CrFe2Ir9 [P4/mmm, #123] by r²SCAN -> Fe–Ir nearest-neighbor distance 2.66 Å, Cr–Ir nearest-neighbor distance 2.68 Å, nearest-neighbour Ir–Ir distance 2.68 Å
Sr2GaWO6 [P2_1/c, #14] by HSE06 -> magnitude of the largest W magnetic moment within atomic spheres 0.42 Bohr magnetons